Simulation summary

| formula | symmetry | system | method | remark | result |
|---|---|---|---|---|---|
| Zr8Au4Zn3Hg | Immm | - | PBEsol | - | volume per atom 18.7 Å3/atom |
| NiCu3IrTa | R3m | - | HSE06 | - | computed electronic band gap 0.00 eV |
| (100)-oriented CuAg2Mg surface | I4/mmm | 10.0 Å slab | HSE03 | doubtful | work function φ 3.93 eV |
| Ta2Hf3C5 | C2/m | neutral C vacancy defect (site 2 of 3), 30 atoms per supercell | r2SCAN | - | near-Fermi-level density of states (DOS, window half-width ≈ 0.4 eV) 0.231 states/eV per atom |
| Pb2SeO4F2 | C2/c | (110) surface, 8.7 Å film | HISS | - | electron affinity χ 1.64 eV |
| (100)-oriented ZrY2P3 surface | I4/mmm | 7.7 Å slab | r²SCAN+SOC | doubtful: it includes the strain energy of another functional's geometry | surface formation energy 1.53 J m⁻² |
| LaAu2 | - | (110) film, about 8 Å thick, with Cu for the outermost Au | BEEF-vdW | - | work function φ 3.48 eV |
| (010)-oriented InCuPd4 surface | C2/m | 7.6 Å slab | PET-MAD-S 1.6 (machine-learned potential) | - | surface formation energy 1.60 J m⁻² |